DFT results

r2SCAN gives Mg₃Ag [P6₃/mmc] an incompressibility of 53 GPa.